First-principles data

1. Y$_{4}$TiN$_{5}$ in Immm: r2SCAN rigidity modulus 133 GPa, E 322 GPa
2. Er$_{2}$GeS in R-3m: r2SCAN rigidity modulus 50 GPa, E 125 GPa